DFT results

When Ti on Hf's site next to interstitial O in monoclinic HfO2 (P21/c) (charge -1, spin 1/2, about C1 symmetry, nucleus: Hf with 8 O at 2.06 to 2.31 Å, 2.18 Å from the atom with the most spin) is calculated with DD-PBE0 on HSE06 geometries (remark: this charge is never the stable one; the isotropic part lacks core polarization), the isotropic component of the ¹⁷⁷Hf hyperfine tensor is -19.9 MHz and the ¹⁷⁷Hf anisotropic hyperfine parameter b (A∥ = a + 2b) is -0.69 MHz.